Computed values

- Tl2NiMnCl6 in No. 123, double counting: following, kelvin: 600: PBEsol+DMFT at 600 K, paramagnetic paramagnet's largest lasting local moment along one axis by DMFT 4.8 μB, largest instantaneous local moment along one axis by DMFT 4.84 μB
- Li2TcBr6 in No. 12, double counting: following, kelvin: 600: PBEsol+DMFT at 600 K, paramagnetic paramagnet's largest lasting local moment along one axis by DMFT 2.8 μB, largest instantaneous local moment along one axis by DMFT 3.05 μB
- Li2Cu2F7 in No. 9, double counting: following, kelvin: 600: PBEsol+DMFT at 600 K, paramagnetic paramagnet's largest lasting local moment along one axis by DMFT 1.8 μB, largest instantaneous local moment along one axis by DMFT 1.88 μB
- CuO in No. 131, double counting: following, kelvin: 600: PBEsol+DMFT at 600 K, paramagnetic paramagnet's largest lasting local moment along one axis by DMFT 0.8 μB, largest instantaneous local moment along one axis by DMFT 0.93 μB
- LaCrSbO6 in No. 5, double counting: following, kelvin: 600: PBEsol+DMFT at 600 K, paramagnetic paramagnet's largest lasting local moment along one axis by DMFT 2.0 μB, largest instantaneous local moment along one axis by DMFT 2.33 μB
- spinel Co2SiO4, double counting: fixed, kelvin: 600: PBEsol+DMFT at 600 K with a fixed double counting, paramagnetic paramagnet's largest lasting local moment along one axis by DMFT 2.8 μB, largest instantaneous local moment along one axis by DMFT 2.84 μB
- Li2CoO3 in No. 12, double counting: fixed, kelvin: 600: PBEsol+DMFT at 600 K with a fixed double counting, paramagnetic paramagnet's largest lasting local moment along one axis by DMFT 0.9 μB, largest instantaneous local moment along one axis by DMFT 1.55 μB
- Li6PdBr8 in No. 225, double counting: following, kelvin: 600: PBEsol+DMFT at 600 K, paramagnetic paramagnet's largest lasting local moment along one axis by DMFT 1.3 μB, largest instantaneous local moment along one axis by DMFT 1.47 μB
- Cu2O(SeO3) in No. 12, double counting: following, kelvin: 600: PBEsol+DMFT at 600 K, paramagnetic paramagnet's largest lasting local moment along one axis by DMFT 0.9 μB, largest instantaneous local moment along one axis by DMFT 0.95 μB
- Na6PdI6Br2 in No. 225, double counting: following, kelvin: 600: PBEsol+DMFT at 600 K, paramagnetic paramagnet's largest lasting local moment along one axis by DMFT 1.0 μB, largest instantaneous local moment along one axis by DMFT 1.23 μB
- VBr2 in No. 164, double counting: following, kelvin: 600: PBEsol+DMFT at 600 K, paramagnetic paramagnet's largest lasting local moment along one axis by DMFT 3.0 μB, largest instantaneous local moment along one axis by DMFT 3.08 μB
- K2AgCuF6 in Fm-3m, double counting: fixed, kelvin: 600: PBEsol+DMFT at 600 K with a fixed double counting, paramagnetic paramagnet's largest lasting local moment along one axis by DMFT 0.9 μB, largest instantaneous local moment along one axis by DMFT 0.98 μB